Simulation summary

r²SCAN+rVV10 gives Ba on Mo's site in 2H-MoTe2 (space group P63/mmc) a net atomic charge of Ba from Bader analysis, defect charge state +1 of 1.10 e and a net atomic charge of Ba from Bader analysis, defect charge state -1 of 1.07 e.
RPBE on rescaled rev-vdW-DF2 geometries predicts that outward diffusion of B at the N-terminated ε-TaN(10-11) surface (1.2 B atoms/nm², from its most stable site up to 2.15 Å deep to that on the surface) (remark: not checked against measurements; metastable, as a structure with a displaced host atom lies over 1 eV lower; a lower route may have been missed; the saddle leads to a state with a displaced host atom; not the effective barrier, as the route passes a lower minimum that would trap the atom) has an energy of the saddle point relative to the starting site, without zero-point energy of 0.65 eV.
r²SCAN predicts that an O atom (bonded to 3 Zn at 1.85 to 1.88 Å) in amorphous Ga-Zn oxide (Ga:Zn = 1:5) (defect-free, quenched sample 3) (remark: such values missed their lab check; a learned potential made the glass) has a NQCC C_Q for ¹⁷O of 4.81 MHz and an electric field gradient asymmetry parameter of 0.41.
ωB97M-V//ωB97X-D3(BJ) gives the gas-phase dissociation Pt(MeCp)HMe2⁻ (rearranged) → Pt(MeCp)Me2⁻ + H (remark: not checked against measurements) a ΔE of dissociation at 0 K of 1.38 eV.